Computed values

With PBEsol, we obtain for Cd2RaSb2 [P-3m1, No. 164] a volume of 32.7 Å³ per atom.
With r²SCAN+SOC, we obtain for YAcNa2S4 [P2/m, No. 10] (at 6 GPa) a volume of 22.4 Å³ per atom.
With LDA, we obtain for ZnIn3 [Pm-3m, No. 221] a volume of 21.9 Å³ per atom.
Calculations on Ta2V2WFe [P4mm] with PBEsol yield a volume of 14.5 Å³ per atom.
With HSE06, we obtain for In4TlI2Br3 [Imm2, No. 44] a volume of 40.2 Å³ per atom.
With HSE06, we obtain for In2Ga2AsBi3 [Pmm2, No. 25] a volume of 32.6 Å³ per atom.
With HSE06, we obtain for VZr3Ti2N6 [P-3m1] a volume of 10.5 Å³ per atom.
With PET-OMAD-S+D3(BJ) (machine-learned potential), we obtain for Ga5InSe5S [Cm, No. 8] a volume of 23.1 Å³ per atom.
Calculations on AlIrTa [P-62m, No. 189] with MS1 yield a volume of 15.3 Å³ per atom.
Calculations on AgNi4 [R-3m, No. 166] with HISS (remark: doubtful) yield a volume of 13.0 Å³ per atom.
Calculations on Be3CdS4 [P-43m] with PBEsol yield a volume of 16.6 Å³ per atom.
With rVV10, we obtain for Ga2CrS4 [P-3m1, No. 164] (-0.75% biaxial strain in the (0001) plane) a volume of 20.6 Å³ per atom.